TlBiOSe [C2/m] by PBE => mean distance from the O site to its 6 nearest neighbours 2.705 Å